{"compound": "HfTa5W6", "space_group": "#12", "system": "neutral V_W (14-fold site), periodic cell with 24 atoms", "method": "HSE06 hybrid DFT", "electronic density of states near the Fermi level (within about 0.4 eV) [states/eV per atom]": 0.820}
{"compound": "Ta4W5", "space_group": "I4/mmm", "system": "Nb substituting for W (next to 8 W), 1 in 15", "method": "PET-OMAD-S (machine-learned potential)", "substitution energy [eV]": -0.05}
{"compound": "HfTa5C6", "space_group": "P-3m1", "system": "W substituting for Hf, 1 in 4", "method": "r2SCAN meta-GGA", "unit cell dimension a [Å]": 3.166, "unit-cell edge length c [Å]": 15.50, "mean distance between the dopant and its 6 nearest neighbours [Å]": 2.240, "relative change in mean atomic volume [%]": -0.793}
{"compound": "LaPt5Sb", "space_group": "P-1", "system": "neutral Sb vacancy, 42-atom cell, from the pure elements", "method": "GGA-PBEsol", "formation energy [eV]": 3.18}
{"compound": "TiV2Ir(110) slab", "space_group": "#40", "system": "9.8 Å thick film", "method": "PET-OMAD-S (machine-learned potential)", "surface formation energy [J m-2]": 2.89}
{"compound": "ordered In0.4Al0.6P0.8As0.2", "space_group": "#44", "method": "LMBJ", "direction-averaged hole mass m_h (harmonic mean) [m_e]": 0.456}
{"compound": "YAsS", "space_group": "Pnma", "system": "(010) surface, 5.7 Å film", "method": "DFT-LDA", "remark": "doubtful: it includes the strain energy of another functional's geometry", "surface formation energy [J m-2]": 1.62}
{"compound": "IrZn8", "system": "thin (100)-oriented layer, film thickness ~8 Å, {110}-oriented with respect to the parent cubic axes, Hg in place of the outermost Zn", "method": "GGA-PBEsol", "mean nearest-neighbor separation [Å]": 2.641, "thickness between the outermost atoms [Å]": 8.178, "substituent–host nearest-neighbor distance in the film [Å]": 2.841}
{"compound": "YPt3P", "space_group": "#6", "system": "neutral V_Pt (9-fold site), periodic cell with 30 atoms", "method": "GAM", "electronic density of states near the Fermi level (within about 0.4 eV) [states/eV per atom]": 0.526}
{"compound": "Ag3In4Sn", "space_group": "#156", "system": "Cd_In (next to 3 Ag and 9 In), substituted fraction x = 1/16", "method": "GGA-PBEsol", "remark": "doubtful", "electronic density of states near the Fermi level (within about 0.4 eV) [states/eV per atom]": 0.358}
{"compound": "OsBiSe(001) slab", "space_group": "#14", "system": "12.0 Å thick film", "method": "optPBE-vdW", "remark": "doubtful: it includes the strain energy of another functional's geometry", "surface formation energy [J m-2]": 1.13}
{"compound": "MgVO3", "space_group": "Cmcm", "method": "GGA-PBEsol", "heat of formation [eV per atom]": -2.57}
{"compound": "Ti4GaC2As", "space_group": "#187", "system": "Ta_Ti (site 2 of 2), substituted fraction x = 1/16", "method": "GGA-PBEsol", "electronic density of states near the Fermi level (within about 0.4 eV) [states/eV per atom]": 0.469}
{"compound": "MoRu5Co", "space_group": "P3m1", "method": "PET-OMat-S (machine-learned potential)", "C44 [GPa]": 126.5, "Poisson's ratio (Voigt–Reuss–Hill average)": 0.278}
{"compound": "BaPb3", "space_group": "R-3m", "system": "(0001) surface, 5.7 Å film", "method": "optB88-vdW", "work function φ [eV]": 2.91}
{"compound": "Pt2SSe2Te", "space_group": "P21", "system": "P substituting for Se (next to 2 Pt and 1 Te), 25% P", "method": "r2SCAN+rVV10", "unit cell dimension a [Å]": 5.803, "b lattice parameter [Å]": 7.631, "unit-cell edge length c [Å]": 5.893, "mean distance between the dopant and its 3 nearest neighbours [Å]": 2.373, "relative change in mean atomic volume [%]": -8.920}